Simulation summary

With r2SCAN, we obtain for ThCr2Si2-type YbIr<sub>2</sub>Si<sub>2</sub> a largest atomic moment of 0.26 μB, a magnetisation of 0.04 T, a size of the spin polarisation at Fermi level of 50 % and a lead of parallel spins over the best other order of 2 meV per magnetic atom.
With a fit to the RPA's screening (on r²SCAN's bands), we obtain for orthorhombic RbPbBr<sub>3</sub> (Cmcm, #63) an inverse range of the screening of 1.14 Å⁻¹.